Calculated properties

Task: estimate the DFT-HSE06 result for the Ba_Hf defect in monoclinic hafnia.
Answer: emission width at 300 K (electron capture at charge -1) 0.81 eV

Task: estimate the harmonic transition-state theory on RPBE//rev-vdW-DF2 result for the surface reaction SiClF_ads → SiCl_ads + F_ads on NiSi(010) terminated by both Ni and Si atoms (axis convention b < a < c).
Answer: log10 of the forward rate constant in s⁻¹ (200 °C) 9.1, log10 of the forward rate constant in s⁻¹ (300 °C) 9.7, log10 of the forward rate constant in s⁻¹ (400 °C) 10.1 and log10 of the backward rate constant in s⁻¹ (300 °C, per site at unit coverages) 5.6

Task: estimate the LAK on r²SCAN geometries result for an O atom (bonded to 2 In and 2 Zn; 3.85 Å from the defect) at interstitial H (charge +1; as a hydroxyl; nearest metals Zn at 2.4 Å, In at 2.7 Å, Ga at 2.8 Å, In at 2.8 Å and Zn at 3.0 Å) in In-Ga-Zn oxide (amorphous, 5:1:3 metal atomic ratio) (remark: such values missed their lab check; a learned potential made the glass).
Answer: quadrupole coupling C_Q of ¹⁷O 1.79 MHz

Q: What does PBEsol ΔSCF on r²SCAN+rVV10 geometries give for an O atom (in Cl3H2HfO3Ti; bonded to H, Hf and Ti) of the adsorbed product of the step Hf-O-H* + TiCl4 → Hf-O-TiCl3* + HCl (earlier: HfCl4 binds at O-H and loses Cl as HCl, then H2O replaces the grafted group's Cl with OH, releasing HCl (three times)) on SiO2(101) (α-cristobalite, single SiOH: 4.9 nm⁻²) (0.61 nm⁻² coverage) (remark: its lab check passed, but had no case like this; the product may have lower forms)?
A: The core-level O 1s binding energy (from the vacuum level of the adsorbate-free surface, calibrated to one measured line) is 538.22 eV and the core-level O 1s binding-energy shift (relative to the substrate's own line) is 0.28 eV.

Q: What does HSE06-D3(BJ)//r²SCAN+rVV10 give for the reaction [C2H3O2]* + Hf(OtBu)4 → OtBu* + [C2H3O2]Hf(OtBu)3 (Hf(OtBu)4 = tetrakis(tert-butoxo)hafnium) at a full inhibitor layer of acetic acid (bound by AcOH + NH2* → C2H3O2* + NH3; 4.3 per nm²), less one molecule per cell, on amorphous Si3N4 with 4.3×10¹⁴ cm⁻² NH2 and 4.3×10¹⁴ cm⁻² NH (supercell area of 1.16 nm²) (remark: not checked against measurements; an unconfirmed saddle; its edge-sharing tetrahedra may be unusually reactive; one patch of a glass that a learned potential made; the slab has a lower form)?
A: The transition-state energy (relative to the separated reactants) is 2.19 eV.

Task: estimate the a collision-limit estimate on PBE0-D3(BJ) result for the gas-phase reaction GaMe2Cl → GaMe2 + Cl (remark: not checked against measurements).
Answer: log10 of an upper bound on the high-pressure rate constant in s⁻¹ (200 °C) -33.3, log10 of an upper bound on the high-pressure rate constant in s⁻¹ (300 °C) -24.6 and log10 of an upper bound on the high-pressure rate constant in s⁻¹ (400 °C) -18.4

Task: estimate the B2GP-PLYP-D3(BJ)//ωB97X-D3(BJ) result for the gas-phase dissociative electron attachment e⁻ + VO(OiPr)3 → VO(OiPr)2 + OiPr⁻ (remark: not checked against measurements).
Answer: thermochemical threshold energy at 0 K 2.48 eV

Task: estimate the HSE06 + one-dimensional multiphonon theory result for the V_O defect in hafnium orthosilicate (I4_1/amd, no. 141) (total spin moment of 0 μB in the +2 charge state and 1 μB in the +1 charge state) (remark: one charge is never the lowest (negative U); one vibration describes it poorly; other routes probably dominate; depends on where the coupling is taken; such values missed their lab check badly, and real capture can be far faster).
Answer: direct multiphonon capture cross-section at 300 K (electron capture at charge +2) 9.6e-20 cm², direct multiphonon capture cross-section at 150 K (electron capture at charge +2) 1.3e-19 cm², direct multiphonon capture cross-section at 450 K (electron capture at charge +2) 1.5e-19 cm², direct multiphonon capture coefficient at 300 K (electron capture at charge +2) 4.5e-13 cm³/s, activation energy of the capture cross-section near 300 K (electron capture at charge +2) 0.01 eV and direct multiphonon capture cross-section at 300 K (hole capture at charge +1) 1.5e-23 cm²

Q: What does PBEsol on HSE06 geometries give for C on O's site in MgO (Fm-3m) (charge +1, spin 3/2, about Oh symmetry, nucleus: Mg with 5 O at 1.98 to 2.10 Å and 1 C at 2.25 Å, 2.25 Å from the atom with the most spin, mean of 6 alike) (remark: the isotropic part lacks core polarization)?
A: The isotropic ²⁵Mg hyperfine coupling a is -1.24 MHz and the axial ²⁵Mg hyperfine coupling b (A∥ = a + 2b) is -0.72 MHz.

Q: What does DFT-r2SCAN give for sodium interstitial in amorphous Ta3N5 (Fermi energy at midgap) (remark: not checked against measurements; a learned potential made the glass)?
A: The most stable charge state is 1 e.

Task: estimate the scalar-relativistic r²SCAN result for an isolated pair of neutral B and Cd atoms (lowest electronic state found, spin-unrestricted).
Answer: net number of unpaired spins (0.125 Å apart) 1, net number of unpaired spins (0.15 Å apart) 1, net number of unpaired spins (0.2 Å apart) 3, net number of unpaired spins (0.25 Å apart) 3, net number of unpaired spins (0.3 Å apart) 3 and net number of unpaired spins (0.35 Å apart) 3

Task: estimate the DFT-HSE06 result for interstitial H near the interface of amorphous Al2O3 on amorphous InGa3Zn2O8 (0.6 Å into the amorphous InGa3Zn2O8 from interface 1, bonded to 1 O at charge +1, bonded to 1 Ga + 1 Zn at charge -1) (remark: one site in one model; the H stays a proton, with its electrons on the stack's own atoms; not converged with the cell's size; its depth differs with its charge; this method missed its lab check).
Answer: effective correlation energy U (charge 0) -2.85 eV

Task: estimate the optB88-vdW//r²SCAN+rVV10 result for the reaction [C4H9O3P]H* + MoCl5 → [C4H9O3P]MoCl4* + HCl at a full inhibitor layer of butylphosphonic acid (bound by BuPO3H2 + OH* → PC4H10O3* + H2O; 5.4 per nm²) on a-Al2O3 slab with 7.2 surface OH per nm² (supercell area of 1.11 nm²) (remark: not checked against measurements; a chelated product may be lower; one patch of a glass that a learned potential made; the reference layer relaxed to a lower form; the slab has a lower form).
Answer: reaction energy (from the separated reactants to the separated products) 0.26 eV

Q: What does RPBE on r²SCAN geometries give for one impact of a neutral 6.8 eV Xe atom on uncovered Pt(111) substrate (at peak projectile force in an impact at 30° to the surface normal on a slab at 0 K, incoming line at perpendicular distances of 1.38 and 1.69 Å from two uppermost Pt atoms) (remark: not checked against measurements; one trajectory, not a mean)?
A: The potential energy (relative to the slab at rest and the projectile far away) is 4.78 eV.

Q: What does ωB97M(2)//PBE0-D3(BJ) give for the gas-phase reaction Nb(OEt)5 + HF → NbF(OEt)4 + EtOH (remark: not checked against measurements)?
A: The reaction enthalpy at 298 K is -40.4 kJ/mol.

Q: What does B3LYP-D4/C-PCM give for Si-Ge bond rupture by the OH⁻ anion in aqueous media for the native-oxide-capped SiGe cluster model Si(OSiH3)2(GeH3)-GeH3 (3 extra explicit H2O, [etchant] = 1 M, associative pathway) (remark: this method missed its lab check; ωB97M-V's barriers for Ge and SiGe are far above those from measured etch rates)?
A: The Gibbs energy rise at 25 °C (between the two points that set ωB97M-V's barrier) is 47.5 kJ/mol.

Q: What does r²SCAN+rVV10 give for a single Co adatom on Cu(111) with Al in a quarter of its top layer (remark: the added element's arrangement is assumed)?
A: The distance to the nearest Cu atom (at its lowest site) is 2.36 Å, the height above the clean surface's outermost atom (at its lowest site) is 1.68 Å, the Bader charge (at its lowest site) is 0.21 e and the magnitude of its Hirshfeld spin moment (at its lowest site) is 2.10 μB.

Task: estimate the DFT-PBEsol result for wurtzite Al0.75Sc0.25N containing 8.33 at.% yttrium relative to total cations ((0001) film, ε_xx = ε_yy = +1%, single SQS cell (Al32Sc12Y4N48)) (remark: not checked against measurements).
Answer: static permittivity perpendicular to c (at fixed strain) 10.40 and static permittivity along c (at fixed strain) 15.10

Q: What does r²SCAN+rVV10 give for the reaction [C2H5S]* + Hf(NMe2)4 → NMe2* + [C2H5S]Hf(NMe2)3 (Hf(NMe2)4 = tetrakis(dimethylamido)hafnium) at a full inhibitor layer of diethyl sulfide (bound by Et2S → C2H5S* + C2H5*; 2.5 per nm²), less one molecule per cell, on bare (0001) face of ruthenium (supercell area of 1.57 nm²) (remark: not checked against measurements)?
A: The reaction energy (from the separated reactants to the separated products) is 1.32 eV.

Task: estimate the scalar-relativistic ωB97M-V result for an isolated system of one neutral technetium atom and one neutral iridium atom (lowest state found, impact parameter b = 0, vs. E_cm) (remark: not checked against measurements).
Answer: distance of closest approach (at 300 eV) 0.954 Å, distance of closest approach (at 1000 eV) 0.726 Å and distance of closest approach (at 3000 eV) 0.533 Å

Q: What does DFT-HSE06 give for LaAl (Cmcm) (r2SCAN structure, axes c < b < a)?
A: The ballistic conductance per area (across the (111) plane) is 0.201 ×10¹⁵ S/m².

Task: estimate the LAK ΔSCF on r²SCAN geometries result for a Zn atom (neighbours O at 1.94, 1.96 and 2.00 Å; H at 1.68 Å; nearest metal Zn at 3.06 Å; 1.68 Å from the defect) at an O vacancy holding one H (charge +1; as H on metal; the missing O was bonded to 3 In and 1 Zn; nearest metals Zn at 1.7 Å, In at 2.2 Å, In at 2.5 Å, In at 2.6 Å and In at 3.4 Å) in amorphous In-Ga-Zn oxide (In:Ga:Zn = 3:1:2) (remark: not checked against measurements; a learned potential made the glass; includes a lasting rearrangement of the glass; without the cell's charged background, about 0.2 eV higher per unit of positive charge).
Answer: core-level Zn 2p binding-energy shift (relative to its element's mean in the defect-free film) 0.40 eV

Q: What does LAK + Landauer transport give for W at the Σ9 (114)[1-10] symmetric tilt grain boundary in bcc Mo (substituting for Mo, 2.37 solute atoms per nm²) (remark: the same calculation in r2SCAN missed its lab check on pure metals' clean boundaries; the solute hardly binds there; the solute's site lies off the boundary plane; may not be converged)?
A: The specific resistance added to the clean boundary's is 0.017 fΩ m², the specific resistance is 0.976 fΩ m², the mean electron reflection probability is 53.6 % and the Landauer conductance per area is 0.5493 ×10¹⁵ S/m².

Task: estimate the PBEsol on HSE06 geometries result for the model's only O atom bonded to two Hf and two In in the amorphous HfO2 in a stack of a-HfO2/a-In3GaZn2O8 stack (remark: atoms' shifts narrowly missed their lab check; one small model of the interface; includes this model's interface dipole).
Answer: initial-state O 1s binding-energy shift (relative to the mean line inside the amorphous In3GaZn2O8) 0.26 eV

Q: What does scalar-relativistic r²SCAN give for an isolated system of one neutral nickel atom and one neutral thallium atom (lowest-energy state found, ratio of the interatomic potential to the unscreened nuclear repulsion) (remark: not checked against measurements)?
A: The screening function (0.35 Å apart) is 0.0857, the screening function (0.4 Å apart) is 0.0668, the screening function (0.45 Å apart) is 0.0531, the screening function (0.5 Å apart) is 0.0426, the screening function (0.6 Å apart) is 0.0270 and the screening function (0.7 Å apart) is 0.0175.

Q: What does r²SCAN+rVV10 give for orthorhombic ZrO2 (space group Pbca, antipolar) (coherent with the (111) plane of the polar phase at +1% biaxial strain, in its own most stable orientation) (remark: not checked against measurements)?
A: The computed band gap is 4.27 eV.

Q: What does LAK on r²SCAN geometries give for an O atom (bonded to 3 In and 1 Ga; 3.51 Å from the defect) at an O vacancy holding one H (charge +1; as H on metal; the missing O was bonded to 2 In and 1 Ga; nearest metals In at 2.0 Å, In at 2.1 Å, Ga at 2.8 Å, In at 3.1 Å and Ga at 3.2 Å) in amorphous In-Ga-O with In:Ga = 2:1 (remark: such values missed their lab check; a learned potential made the glass; includes a lasting rearrangement of the glass)?
A: The quadrupole coupling C_Q of ¹⁷O is -2.85 MHz.

Q: What does RPBE//rev-vdW-DF2 give for the reaction CH3NH* → CH3N* + H* on Si-terminated C49-TiSi2(021) (axes a < c < b) (remark: not checked against measurements)?
A: The reaction energy (each species adsorbed separately) is 0.22 eV.

Q: What does r²SCAN+rVV10 give for monoclinic (P21/c) ZrO2 with Y on 6.25% of the cation sites and compensating vacancies on 1.56% of the O sites (clamped to the polar phase's (001) plane at -3% biaxial strain, in its own lowest orientation, one quasi-random Zr30Y2O63 cell)?
A: The volume per cation site is 34.25 Å³ and the mean in-plane stress (positive if tensile) is -13.1 GPa.

Task: estimate the r²SCAN+rVV10 result for magnesium-doped ZrO2, antipolar orthorhombic phase (Pbca), 3.12% of cation sites doped, 1.56% of oxygen sites vacant as compensation (film constrained in plane to the (111) net of the polar phase, biaxially strained by +3%, own lowest-energy orientation, alloy modeled by one Zr31MgO63 SQS) (remark: not checked against measurements).
Answer: computed band gap (counting any defect levels) 4.00 eV

Q: What does detailed balance with unit sticking on optB88-vdW//rev-vdW-DF2 give for Al(C2H5)2Cl on Al-terminated RuAl(100) (remark: the same calculation in rev-vdW-DF2 missed its lab check on binding energies)?
A: The log10 of the desorption rate constant in s⁻¹ (200 °C) is -1.6, the log10 of the desorption rate constant in s⁻¹ (300 °C) is 1.9 and the log10 of the desorption rate constant in s⁻¹ (400 °C) is 4.4.

Task: estimate the RPBE ΔSCF on r²SCAN+rVV10 geometries result for a C atom (bonded to 2 H, C and Al; one of 3 alike) of gaseous triethylaluminium (AlEt3) (free molecule) (remark: its lab check passed, but lacked some of these elements).
Answer: core-level C 1s binding energy (from the vacuum level, calibrated to one measured line) 289.33 eV and core-level C 1s binding-energy shift (relative to C bonded to 4 H in gaseous CH4) -1.51 eV